r2SCAN predicts that LaPaN2Te (I4mm) has an energy separation ΔE to the next valence band of 0.00 eV.